First-principles data

scalar-relativistic PBE0 gives a neutral Li atom interacting with a neutral Bi atom in vacuum (lowest state found, E(AB) − E(A) − E(B)) (remark: not checked against measurements; lacks spin-orbit coupling, which matters here) an interaction energy (0.7 Å apart) of 163.1 eV, an interaction energy (0.8 Å apart) of 103.0 eV, an interaction energy (0.9 Å apart) of 65.95 eV, an interaction energy (1 Å apart) of 43.11 eV, an interaction energy (1.1 Å apart) of 28.79 eV and an interaction energy (1.2 Å apart) of 19.60 eV. scalar-relativistic r2SCAN gives a neutral Nb atom interacting with a neutral Sb atom in vacuum (lowest state found, E(AB) − E(A) − E(B)) (remark: not checked against measurements) an interaction energy (2.4 Å apart) of -2.389 eV. scalar-relativistic CCSD(T) predicts that a neutral Ag atom interacting with a neutral Hf atom in vacuum (lowest state found, E(AB) − E(A) − E(B)) (remark: not checked against measurements; lacks spin-orbit coupling, which matters here) has an interaction energy (1.1 Å apart) of 148.5 eV, an interaction energy (1.2 Å apart) of 94.32 eV, an interaction energy (1.3 Å apart) of 60.40 eV, an interaction energy (1.4 Å apart) of 38.69 eV, an interaction energy (1.5 Å apart) of 24.82 eV and an interaction energy (1.6 Å apart) of 15.94 eV. scalar-relativistic Hartree-Fock gives an isolated pair of neutral He and Hf atoms (lowest electronic state found, relative to the separate atoms) (remark: not checked against measurements) an interaction energy (0.35 Å apart) of 655.3 eV, an interaction energy (0.4 Å apart) of 463.7 eV, an interaction energy (0.45 Å apart) of 335.5 eV and an interaction energy (0.5 Å apart) of 246.6 eV. scalar-relativistic MP2 predicts that a neutral He atom interacting with a neutral Y atom in vacuum (lowest state found, E(AB) − E(A) − E(B)) (remark: not checked against measurements) has an interaction energy (0.07 Å apart) of 9327.8 eV, an interaction energy (0.1 Å apart) of 5462.4 eV, an interaction energy (0.125 Å apart) of 3793.2 eV, an interaction energy (0.15 Å apart) of 2751.1 eV, an interaction energy (0.2 Å apart) of 1591.5 eV and an interaction energy (0.25 Å apart) of 1020.3 eV. scalar-relativistic Hartree-Fock gives an isolated pair of neutral N and Bi atoms (lowest electronic state found, relative to the separate atoms) (remark: not checked against measurements) an interaction energy (0.5 Å apart) of 956.8 eV, an interaction energy (0.6 Å apart) of 542.8 eV and an interaction energy (0.7 Å apart) of 321.8 eV. scalar-relativistic MP2 predicts that a neutral P atom interacting with a neutral I atom in vacuum (lowest state found, E(AB) − E(A) − E(B)) (remark: not checked against measurements) has an interaction energy (0.45 Å apart) of 1962.8 eV, an interaction energy (0.5 Å apart) of 1469.2 eV, an interaction energy (0.6 Å apart) of 879.8 eV, an interaction energy (0.7 Å apart) of 532.7 eV, an interaction energy (0.8 Å apart) of 330.5 eV and an interaction energy (0.9 Å apart) of 214.5 eV. scalar-relativistic ωB97M-V predicts that a neutral Ar atom interacting with a neutral Te atom in vacuum (lowest state found, E(AB) − E(A) − E(B)) (remark: not checked against measurements) has an interaction energy (3.25 Å apart) of 0.066 eV and an interaction energy (3.5 Å apart) of 0.008 eV.